crystal, case, functional, remark, avg. bond length (stretching bonds) [Å], Cartesian spring constant between the bonded atoms along the internuclear axis [eV/Å²]
α-cristobalite SiO2(101) with 4.9 single silanols per nm², "band of the O-H stretch of OH bonded to Si (one mode per cell) at the reacting site after the step O-H* + HfCp2Cl2 → O-Hf(C5H5)2Cl* + HCl, 1.6 nm² cell", r2SCAN+rVV10, the product may have lower forms, 0.962, 49.7